First-principles data

## a-InGaZnO4 (cooling rate 270 K/ps), O atom (bonded to 2 In, 1 Ga and 1 Zn; 2.45 Å from the defect) at an O vacancy holding one H (charge -1; as H on metal; the missing O was bonded to 1 In and 2 Ga; nearest metals Ga at 1.7 Å, Ga at 1.8 Å, In at 2.5 Å, Ga at 3.4 Å and Zn at 3.4 Å)
LAK on r²SCAN geometries results
remark: such values missed their lab check; a learned potential made the glass; metals trap two of the electrons, and in HSE06 such forms are almost never as stable as charge +1; includes a lasting rearrangement of the glass
¹⁷O quadrupole coupling constant (C_Q): 2.34 MHz

## Si, substitutional indium atom, most stable configuration of each charge state
HSE06 hybrid DFT results
acceptor ionization energy (−/0): 0.13 eV
pressure dependence of the (0/-1) level above EV, d(ET − EV)/dP: -2 meV/GPa
linear pressure coefficient of E_CBM − ε(0/-1): -16 meV/GPa
observed: Si (Fd-3m): defect level above the valence band 156.2 meV, or 0.1562 eV (for In, acceptor)

## F-doped Σ13 (510)[001] symmetric tilt grain boundary of bcc Mo, interstitial occupancy, solute areal density of 3.95×10¹⁴ cm⁻²
PBEsol + Landauer transport results
remark: the same calculation in r2SCAN missed its lab check on pure metals' clean boundaries; may not be converged
added area-specific resistance vs. the undoped boundary: 0.618 fΩ m²
area-specific resistance: 1.18 fΩ m²
electron reflection coefficient R (mean): 60.0 %
Landauer conductance per unit cross-sectional area: 0.5088 ×10¹⁵ S/m²

## amorphous In-Ga-Zn oxide (In:Ga:Zn = 5:1:3), Zn atom (bonded to 4 O at 1.94 to 2.07 Å), defect-free, quenched sample 4
HSE06 on r²SCAN geometries results
remark: such values missed their lab check; a learned potential made the glass
⁶⁷Zn quadrupole coupling C_Q (eQV_zz/h): 19.5 MHz

## vacancy-compensated Ba-doped ZrO2 in the antipolar Pbca structure, 3.12% Ba on cation sites, 1.56% V_O on O sites, epitaxial constraint: polar phase (001), biaxial strain +2%, orientation of lowest energy for this phase, 1 SQS, Zr31BaO63
r²SCAN+rVV10 results
average Bader charge of Ba: 1.55 e
average Bader charge of Zr: 2.68 e
average Bader charge of O: -1.34 e

## amorphous SiO2 with 4.1 OH per nm², (benzene)(1,3-cyclohexadiene)ruthenium adsorbed on a full inhibitor layer of acetic acid (bound by AcOH + OH* → C2H3O2* + H2O; 3.4 per nm²), less one molecule per cell,, 1.45 nm² cell
transition-state theory on rev-vdW-DF2//r²SCAN+rVV10 results
remark: not checked against measurements; one patch of a glass that a learned potential made; the slab has a lower form; with estimated vibrations
Arrhenius activation energy for molecular desorption (250 °C): 0.56 eV
log10 of the rate constant for non-dissociative desorption in s⁻¹ at 150 °C: 11.2
log10 of the rate constant for non-dissociative desorption in s⁻¹ at 250 °C: 12.5

## O–Tc pair (neutral atoms, isolated), most stable electronic state found within the spin-unrestricted approach
scalar-relativistic r²SCAN results
total spin squared ⟨S²⟩ at an interatomic distance of 0.45 Å: 0.76
total spin squared ⟨S²⟩ at an interatomic distance of 0.5 Å: 0.75
total spin squared ⟨S²⟩ at an interatomic distance of 0.6 Å: 0.75
total spin squared ⟨S²⟩ at an interatomic distance of 0.7 Å: 0.75
total spin squared ⟨S²⟩ at an interatomic distance of 0.8 Å: 0.75
total spin squared ⟨S²⟩ at an interatomic distance of 0.9 Å: 0.75

## amorphous Si3N4 with 4.3 NH2 and 4.3 NH per nm², (cyclopentadienyl)tris(dimethylamido)hafnium adsorbed on a full inhibitor layer of pivalic acid (bound by tBuCOOH + NH2* → C5H9O2* + NH3; 3.4 per nm²), 1.16 nm² cell
transition-state theory on r²SCAN+rVV10 results
remark: not checked against measurements; one patch of a glass that a learned potential made; the slab has a lower form; with estimated vibrations
Arrhenius activation energy for molecular desorption (250 °C): 0.64 eV
log10(A_des / s⁻¹) for molecular desorption at 250 °C: 19.1
log10 of the rate constant for non-dissociative desorption in s⁻¹ at 150 °C: 11.5
log10 of the rate constant for non-dissociative desorption in s⁻¹ at 250 °C: 13.0

## Si dangling bond (backed by three Si) near the interface of HfO2/nitrided SiO2 on Si(001), 0.5 Å into the silicon from its lower (001) interface with SiO2 (interface 4)
HISS results
remark: one site in one model; the same calculation in HSE06 failed its lab check
effective Hubbard correlation energy U of the defect at charge 0: 1.16 eV

## amorphous In-Ga-Zn-O (In:Ga:Zn = 2:2:1), O atom (bonded to 2 Ga and 1 Zn at 1.83 to 1.94 Å), pristine structure from quench run 8
r²SCAN with semicore states results
remark: such values missed their lab check; a learned potential made the glass
¹⁷O quadrupole coupling constant (C_Q): 5.85 MHz

## NH3 on am-Ta2O5 with a surface OH concentration of 4.7×10¹⁴ cm⁻², coverage 0.79 × 10¹⁴ cm⁻², molecular state
r²SCAN+rVV10 results
remark: one small patch, and a learned potential made the glass; the surface is metastable, as it has a lower form
net Bader charge of the adsorbate: 0.11 e
adsorption-induced change in vacuum level, ΔE_vac: -0.33 eV

## clean (001) surface of monoclinic HfO2, ordered monolayer of the sulfonic acid C8H18O3S (R-SO3H → RSO3* + H*, R = octyl, H* on a surface anion), areal density 2.53 nm⁻², 2-molecule supercell
rev-vdW-DF2 results
remark: not checked against measurements; includes a rearrangement of the surface
per-molecule reaction energy ΔEr (from the uncoated surface and gaseous reactant, ΔEr < 0 favorable): -3.54 eV
SAM formation energy per area vs the unfunctionalized surface and gas-phase precursor (favorable when negative): -9.0 eV/nm²

## Ru2Si [No. 62], ruthenium self-interstitial
r²SCAN + transition-state theory with r²SCAN vibrations results
remark: this method missed its lab check on diffusion in compounds; its lowest form is Ru on Si's site plus Si interstitial
log10 of the defect diffusion coefficient along the c axis in cm²/s at 300 °C: -10.7

## SiGe (F-43m) with B on 3.12% of the Si sites (7.3×10²⁰ cm⁻³), ordered alloy, periodic array of neutral dopants, at the undoped r2SCAN lattice, no spin-orbit coupling
LAK on r²SCAN geometries results
remark: not checked against measurements
rms hole–defect scattering matrix element of the dopant multiplied by supercell volume Ω, for q = 0.57 Å⁻¹ at 0.34 eV from the valence band maximum: 30 eV Å³

## fcc Rh(111) with one surface Rh vacancy per cell, periodic surface cell of 100 Å²
r2SCAN meta-GGA results
remark: not checked against measurements
k∥-conserving fraction of electron reflection: 0.63
electron band-switching probability on reflection: 0.37

## Cu(111) with adsorbed BHOC(CH3)(CHC(CH3)(O))
optB88-vdW//rev-vdW-DF2 results
remark: the same calculation in rev-vdW-DF2 missed its lab check; some starts fell apart, so it may be short-lived
formation energy relative to BH3(g), H2O(g), CH4(g) and H2(g): 3.79 eV